First-principles data

Q: What does rev-vdW-DF2 give for B3 magnesium telluride (remark: without LO-TO splitting)?
A: The maximum zone-center phonon frequency (no LO-TO splitting) is 233 cm-1.
In experiments on MgTe (phase not stated), the zone-centre TO phonon is 235 cm⁻¹ (300 K, Raman spectroscopy).

Task: estimate the DFT (r2SCAN) result for Cu2ZnSiSe2Te2 [Fmm2].
Answer: electron effective mass m* 0.23 m₀

Task: estimate the vdW-DF result for NbWAl [Fmm2].
Answer: DOS near EF (about ±0.2 eV) 0.481 states/eV per atom

Task: estimate the DFT (r2SCAN) result for Na6O2S [P-31m].
Answer: electron effective mass m* 0.34 m₀

Task: estimate the hybrid DFT (HSE06) result for MgTlBi [F-43m] (remark: doubtful).
Answer: hole conductivity effective mass (directional harmonic mean) 0.110 m₀

Q: What does HISS give for NaCu3O2 [P2]?
A: The theoretical band-gap energy is 3.09 eV.

Q: What does MS1 give for ferroelectric LiTaO3 [R3c] (+3% uniaxial strain along [0001])?
A: The E_strained − E_unstrained is 7.028 meV atom⁻¹ and the uniaxial stress (tension positive) is 6.506 GPa.

Task: estimate the SevenNet-l3i5 (machine-learned potential) result for Pd3Pt5Ag [Imm2].
Answer: transverse wave speed cT in a polycrystalline solid 1.743 km/s and Debye temperature (elastic) 233.3 K

Task: estimate the DFT (r2SCAN) result for GaBiO4 [Cmmm] (+4.5% shear, axes [100] and [001]).
Answer: E_strained − E_unstrained 4.752 meV atom⁻¹ and shearing stress 2.886 GPa

Q: What does HISS+SOC give for Ta2GaC MAX phase (biaxial ε∥ = -2.4%, (0001) plane)?
A: The theoretical band-gap energy is 0.00 eV.

Task: estimate the hybrid DFT (HSE06) result for ordered W0.6Mo0.4C [P-6m2].
Answer: lowest zone-centre optic mode frequency (negative when imaginary) 104.1 cm-1

Q: What does PET-MAD-S 1.6 (machine-learned potential) give for Cd7S2Te5 [R3m]?
A: The bulk modulus B0 is 42 GPa.

Q: What does HSE06+BSE give for LuCuO2 [P63/mmc] (-1.5% (10-10) biaxial strain, out-of-plane dimension fixed) (remark: doubtful)?
A: The binding energy of the lowest zero-momentum exciton is 0.839 eV and the index of refraction at 589 nm (excitons included) is 2.419.

Q: What does MACE-MPA-0 (machine-learned potential) give for stannite Ag2ZnGeS4?
A: The arithmetic mean of the Voigt and Reuss shear moduli is 18.37 GPa, the VRH Young's modulus is 49.72 GPa, the C11 is 66.00 GPa, the C12 is 48.30 GPa, the C13 is 50.43 GPa and the C33 is 84.32 GPa.

Task: estimate the DFT (r2SCAN) result for KGaSe2 [C2/c].
Answer: hole conductivity effective mass (directional harmonic mean) 1.168 m₀

Task: estimate the DFT (PBEsol) result for lithium indium telluride [P-3m1].
Answer: cell volume per atom 26.2 Å^3/atom